columbite cobalt niobate; r²SCAN+U; r2SCAN+U BTE phonon MFP at 50% thermal conductivity accumulation at room temperature 33.5 nm; four-phonon contribution to the total scattering rate of heat-carrying phonons at room temperature (BTE, r2SCAN+U) 4.2 %
Zn2PN3 (space group Cmc21); phonons at Γ and the response to a field (r²SCAN); AMSET input static dielectric constant ε0 10.4; effective polar phonon energy 78 meV
HfCu (space group P4/nmm), (102) surface; r²SCAN+rVV10; workfunction 4.20 eV
ε-FeSi (space group P213), temperature: 300; DFT-HSE06; largest principal value of the lattice thermal conductivity tensor at room temperature (HSE06, phonon BTE) 34.11 W/mK; κL,avg (300 K, isotopically pure, BTE, HSE06) 35.50 W/mK; relative contribution of four-phonon processes to the scattering of heat-carrying modes at room temperature, from the Boltzmann transport equation with HSE06 2.7 %; HSE06 BTE mean free path Λ50 at 50% thermal conductivity accumulation at room temperature 50.8 nm; a-axis lattice thermal conductivity at room temperature (BTE, HSE06) 34.11 W/mK; HSE06 phonon thermal conductivity in the b direction at room temperature from Boltzmann transport theory 34.11 W/mK; vs experimental value: thermal conductivity 10.1 W/(m K) (293 K)
Co2Cr (space group Cmcm); DFT-r2SCAN; E_form 0.24 eV per atom
ordered Mg0.75Cd0.25Se (space group P-43m); DFT-HSE06; theoretical minimum vertical gap between the valence and conduction bands 3.03 eV
CaMgSb2 (space group Pnma); DFT-r2SCAN; bulk modulus K 38 GPa
Bi2ClCuSe3 (space group P21/m); Boltzmann equation in r²SCAN+rVV10; fraction of the phonon thermal conductivity carried by interband tunneling at room temperature (r2SCAN BTE) 22.32 %; ratio of κL in the most conductive direction to that in the least conductive at room temperature (Boltzmann transport, r²SCAN) 2.66; worst-direction phonon thermal conductivity kph at room temperature (Boltzmann transport, r2SCAN) 0.45 W/mK; average relative linewidth ⟨Γ/ω⟩ at room temperature from the r2SCAN phonon Boltzmann equation 6.69 %; orientation-averaged phonon thermal conductivity at room temperature from r²SCAN Boltzmann transport calculations 0.74 W/mK
O4SnZr (space group Cmmm), start: r²SCAN; GW (G0W0@r²SCAN); theoretical electronic band gap 4.36 eV
orthorhombic germanium monoselenide; r²SCAN+rVV10; largest principal value of the lattice thermal conductivity tensor at room temperature from r²SCAN with van der Waals interactions 8.9 W/mK
Cu3AsSeS3 (space group Cm); DFT-r2SCAN; bulk modulus K 78 GPa
Ba2CuUO6 (space group I4/m); DFT-r2SCAN; max. atomic moment 0.64 μB; magnetisation μ0M 0.00 T; FM stabilisation energy against the most favourable competing order -2 meV per magnetic atom
In4MgNi (space group I4/mcm); r²SCAN+rVV10, from the optical spectrum; Drude plasma frequency 5.12 eV
AlCoFe (space group P3m1); DFT-r2SCAN; max. atomic moment 2.81 μB; magnetisation μ0M 1.10 T; absolute spin polarisation at the Fermi level 38 %; FM stabilisation energy against the most favourable competing order 11 meV per magnetic atom
ordered GaTe0.25Se0.75 (space group P63mc); phonons at Γ and the response to a field (r²SCAN+rVV10); AMSET input static dielectric constant ε0 9.5; effective polar phonon energy 29 meV
LaOsGe3 (space group I4mm); DFT-r2SCAN; width of the hyperbolic energy window 0.00 eV; CIE 1976 a,b chroma 4; CIELAB L* 78; redness (a*) 1; b* component in CIE L*a*b* color space 4; minimum plasma frequency over polarization directions 3.23 eV